DFT results

1. PaMnLiS₄ in Imma: DFT-r2SCAN energy above hull (E_hull) 9 meV atom⁻¹, cohesive energy E_c 4.83 eV/atom, crystal density 4.45 g/cc, formation energy per atom including spin-orbit coupling -1.554 eV/atom
2. K₂Sb₂Te₃S in P1: r²SCAN+rVV10 Sb–S nearest-neighbor distance 2.40 Å, Sb–Te nearest-neighbor distance 2.80 Å, K–S nearest-neighbor distance 3.20 Å